compound & system & method & remark & result \\
\hline
SiO$_{2}$ with incorporated nitrogen on Si(001) & Si dangling bond (backed by three Si, a model of the Pb1 centre) near the interface, 0.6 Å into the Si from interface 2, Fermi level at the VBM of Si, against H2 molecules & HISS & one site in one model; not checked against measurements & formation energy starting from the H-saturated site, charge state q = +1 1.32 eV; formation energy starting from the H-saturated site, charge state q = 0 1.30 eV; formation energy starting from the H-saturated site, charge state q = -1 2.53 eV \\
fourth transition state in the aqueous cleavage of the Si-N bond of Si(NH2)2(OH)-NHSiH3 (a cluster model of silicon nitride) by water (helped by NH3) & 3 further explicit waters, etchant at 1 mol/L, associative path; at this point: H transfer & ωB97M-V/SMD//B3LYP-D4 & - & Si-N WBO (bond to leaving group) 0.37; IAO partial charge of the central Si 1.77 e; net atomic charge of the leaving N from IAO population analysis -0.95 e \\